DFT results

Within r²SCAN, a (110) surface slab of CaLaS2 (approximately 12 Å thick, {100} in cubic notation, with lead replacing the outermost calcium) is found to have an electronic density of states near the Fermi level (within about 0.2 eV) of 0.578 states/eV per atom.